formula & symmetry & system & theory & γ_surf [J/m^2] \\
\hline
WRe3 & P4_2/mmc, tetragonal & (102) slab & r2SCAN & 3.3 \\